{"formula": "anatase-type ZrO2", "xc": "DFT-r2SCAN", "ΔE relative to Pnma [meV/atom]": -40.85}
{"formula": "Ca2SiO4", "sg": "P21/m", "xc": "WC", "remark": "doubtful: it includes the strain energy of another functional's geometry", "ΔE relative to Pnma [meV/atom]": 39.22}
{"formula": "WP", "sg": "P63/mmc", "case": "initial structure: NiAs type", "xc": "PET-OMAD-S (machine-learned potential)", "ΔE relative to Pnma [meV/atom]": 48.59}
{"formula": "AgTlTe", "sg": "Cmcm", "xc": "WC", "remark": "doubtful: it includes the strain energy of another functional's geometry", "ΔE relative to Pnma [meV/atom]": 1.86}
{"formula": "NiGe", "sg": "P6/mmm", "xc": "PET-OMat-S (machine-learned potential)", "ΔE relative to Pnma [meV/atom]": 67.16}